{"compound": "In₂SrI₄", "space_group": "No. 12", "system": "-0.8% biaxial strain in the (010) plane", "method": "rVV10", "remark": "without LO-TO splitting", "highest zone-center phonon frequency [cm⁻¹]": 132}
{"compound": "GaSc₄YN₆", "space_group": "No. 47", "method": "GGA-PBEsol", "remark": "without LO-TO splitting", "highest zone-center phonon frequency [cm⁻¹]": 648}
{"compound": "WPt3", "space_group": "Pmmm", "method": "GGA-PBEsol", "remark": "without LO-TO splitting", "highest zone-center phonon frequency [cm⁻¹]": 201}
{"compound": "Sn4CO", "space_group": "P2/m", "method": "r²SCAN", "remark": "without LO-TO splitting", "highest zone-center phonon frequency [cm⁻¹]": 436}
{"compound": "Fe2CoGe", "space_group": "P4/mmm", "system": "+1% biaxial strain in the (100) plane, other dimensions held", "method": "r²SCAN", "remark": "without LO-TO splitting", "highest zone-center phonon frequency [cm⁻¹]": 270}
{"compound": "SnAgPt₂", "space_group": "No. 225", "method": "HSE", "remark": "without LO-TO splitting", "highest zone-center phonon frequency [cm⁻¹]": 160}
{"compound": "AgCa₂SrN", "space_group": "No. 123", "method": "PET-OMAD-S (machine-learned potential)", "remark": "without LO-TO splitting", "highest zone-center phonon frequency [cm⁻¹]": 284}
{"compound": "wurtzite-derived Mg₂PN₃", "system": "+1% uniaxial strain along [001], other dimensions held", "method": "r2SCAN+D3(BJ)", "remark": "without LO-TO splitting", "highest zone-center phonon frequency [cm⁻¹]": 1008}
{"compound": "Cd₂Ir₃Zr₂", "space_group": "No. 166", "system": "-2.4% uniaxial strain along [1-100]", "method": "GGA-PBEsol", "remark": "without LO-TO splitting", "highest zone-center phonon frequency [cm⁻¹]": 212}
{"compound": "In₂YNaCl₆", "space_group": "No. 146", "method": "GGA-PBEsol", "remark": "without LO-TO splitting", "highest zone-center phonon frequency [cm⁻¹]": 269}
{"compound": "SrAs₂O₆", "space_group": "No. 12", "system": "on the lattice of SrV2O6", "method": "r2SCAN+D3(BJ)-ATM", "remark": "without LO-TO splitting", "highest zone-center phonon frequency [cm⁻¹]": 807}
{"compound": "NbCa₂O₄", "space_group": "No. 139", "method": "HSE", "remark": "without LO-TO splitting", "highest zone-center phonon frequency [cm⁻¹]": 671}
{"compound": "MgLi4P2", "space_group": "P42/mnm", "method": "PET-OMAD-S (machine-learned potential)", "remark": "without LO-TO splitting", "highest zone-center phonon frequency [cm⁻¹]": 559}
{"compound": "ordered Mg₀.₅Cd₀.₅S₀.₅Se₀.₅", "space_group": "No. 156", "system": "+2% biaxial strain in the (0001) plane", "method": "r²SCAN", "remark": "without LO-TO splitting", "highest zone-center phonon frequency [cm⁻¹]": 325}
{"compound": "MoZrSe₃Te", "space_group": "No. 156", "system": "-1% biaxial strain in the (0001) plane", "method": "rVV10", "remark": "without LO-TO splitting", "highest zone-center phonon frequency [cm⁻¹]": 310}
{"compound": "CuHg2GaTe3S", "space_group": "Cm", "method": "PET-OMAD-S+D3(BJ) (machine-learned potential)", "remark": "without LO-TO splitting", "highest zone-center phonon frequency [cm⁻¹]": 307}
{"compound": "InLaO₃", "space_group": "No. 194", "system": "-3% uniaxial strain along [11-20], other dimensions held", "method": "r²SCAN", "remark": "without LO-TO splitting", "highest zone-center phonon frequency [cm⁻¹]": 653}
{"compound": "Mg₃Cd₃Se₅Te", "space_group": "No. 156", "method": "r²SCAN", "remark": "without LO-TO splitting", "highest zone-center phonon frequency [cm⁻¹]": 322}
{"compound": "Pt₄Mo", "space_group": "No. 87", "system": "+1% biaxial strain in the (001) plane", "method": "HSE", "remark": "without LO-TO splitting", "highest zone-center phonon frequency [cm⁻¹]": 173}
{"compound": "PdPt₄", "space_group": "No. 166", "method": "EAM (force field)", "remark": "without LO-TO splitting", "highest zone-center phonon frequency [cm⁻¹]": 182}
{"compound": "cubic double perovskite WMgBa₂O₆", "experiment": "highest zone-centre phonon 817 cm⁻¹ (ordered perovskite, nu1 mode of WO6 octahedron, Raman)", "method": "GGA-PBEsol", "remark": "without LO-TO splitting", "highest zone-center phonon frequency [cm⁻¹]": 807}
{"compound": "ordered PSeBr₀.₇₅Cl₀.₂₅", "space_group": "No. 8", "method": "PET-MAD-S 1.6+D3(BJ) (machine-learned potential)", "remark": "without LO-TO splitting", "highest zone-center phonon frequency [cm⁻¹]": 437}
{"compound": "MgNiCuZn", "space_group": "F-43m", "system": "at 10 GPa", "method": "r²SCAN", "remark": "without LO-TO splitting", "highest zone-center phonon frequency [cm⁻¹]": 350}
{"compound": "SrGa2Se2Te2", "space_group": "Cccm", "method": "GGA-PBEsol", "remark": "without LO-TO splitting", "highest zone-center phonon frequency [cm⁻¹]": 260}